[MACE-MPA-0+D3(BJ) (machine-learned potential)] SiP₂O₇ in P2₁/c, monoclinic, neutral O vacancy (site 3 of 4), pure-element reservoirs, 40-atom supercell: E_f = 4.73 eV
[r2SCAN] CrNi₃Te₄ in P4̄3m, cubic, neutral B at an interstitial site, pure-element reservoirs, 32-atom supercell (remark: doubtful: it includes the strain energy of another functional's geometry): E_f = 1.27 eV
[WC] CuTi4InSe8 in I-4m2, neutral In-on-Ti antisite, 28-atom cell, from the pure elements (remark: doubtful: it includes the strain energy of another functional's geometry): E_f = 1.86 eV
[r2SCAN] BaAuIn₂Si in I4mm, tetragonal, neutral Si-on-Au antisite, pure-element reservoirs, 25-atom supercell: E_f = 1.46 eV